* wurtzite AlN, V_N-Zr_Al complex, charge 0, spin 1, about Cs symmetry, nucleus: Al with 4 N at 1.88 to 1.90 Å, 3.31 Å from the atom with the most spin, mean of 2 alike: DD-PBE0 on HSE06 geometries (remark: the sign means little, as η is near 1) quadrupole coupling eQVzz/h of ²⁷Al -1.70 MHz
* corundum (Al2O3), Nb_Al defect, charge -1, spin 3/2, about C3 symmetry, nucleus: Al with 6 O at 1.84 to 2.01 Å, 3.52 Å from the atom with the most spin, mean of 3 alike: DD-PBE0 on HSE06 geometries quadrupole coupling eQVzz/h of ²⁷Al -7.22 MHz, net spin on the atom (in its Voronoi cell) 0.004 electrons
* beta-Ga2O3 (C2/m), Ca_Ga-Al_Ga complex, charge 0, spin 1/2, on the Ga site with 6 O at a mean 2.00 Å and the Ga site with 6 O at a mean 2.00 Å, about C1 symmetry, nucleus: Al with 6 O at 1.88 to 1.96 Å, part of the defect, 1.96 Å from the atom with the most spin: DD-PBE0 on HSE06 geometries quadrupole coupling eQVzz/h of ²⁷Al 3.18 MHz, net spin on the atom (in its Voronoi cell) -0.007 electrons
* monoclinic ZrO2 (P2_1/c), La_Zr-Al_Zr complex, charge -1, spin 1/2, about C1 symmetry, nucleus: Al with 6 O at 1.86 to 2.16 Å, part of the defect, 1.88 Å from the atom with the most spin: PBEsol on HSE06 geometries (remark: this charge is never the stable one) quadrupole coupling eQVzz/h of ²⁷Al -3.89 MHz, net spin on the atom (in its Voronoi cell) -0.003 electrons